compound & symmetry & theory & magnetization M [μB per atom] \\
\hline
HgGa₂O₄ & Fd-3m & HSE06 & 0.0 \\